{"compound": "tetragonal Al₂SiSe", "space_group": "#122", "method": "DFT-r2SCAN", "lattice thermal conductivity along a at 300 K by the Boltzmann equation in r2SCAN [W/(m K)]": 18.49, "lattice thermal conductivity along b at 300 K by the Boltzmann equation in r2SCAN [W/(m K)]": 18.49, "lattice thermal conductivity along c at 300 K by the Boltzmann equation in r2SCAN [W/(m K)]": 17.45, "free path beyond which half of the heat is carried at 300 K by the Boltzmann equation in r2SCAN [nm]": 118.4, "mean lattice thermal conductivity with one isotope of each element at 300 K by the Boltzmann equation in r2SCAN [W/(m K)]": 19.00, "share of the heat-carrying phonons' scattering that is by four-phonon collisions at 300 K by the Boltzmann equation in r2SCAN [%]": 7.5}
{"compound": "tetragonal ZnFe₉Ge₂", "space_group": "#139", "method": "DFT-r2SCAN", "formation energy [eV/atom]": -0.01}
{"compound": "orthorhombic AlPd₂Sr", "space_group": "#59", "method": "DFT-r2SCAN", "volume [Å³/atom]": 22.1}
{"compound": "monoclinic NbCoO₄", "space_group": "#12", "method": "DFT-r2SCAN", "magnetic moment [μB/atom]": 0.00}